First-principles data

Calculations on Pm-3m TmAu(110) on Cmcm CaPtO3(110) with r²SCAN+rVV10 with HSE06 band edges (remark: this method failed a lab check: a barrier's change between two metals on one substrate; 4f levels left out) yield a Schottky barrier to the conduction band of 2.19 eV and a Schottky barrier to the valence band of 0.92 eV.
Calculations on an a-Sr0.7Nb0.3O1.45 gate dielectric on GaN with r²SCAN with hybrid band edges (remark: a learned potential made the glass; this method failed a lab check: barrier for electrons) yield a conduction band offset of Sr0.7Nb0.3O1.45 with respect to GaN of 1.413 eV.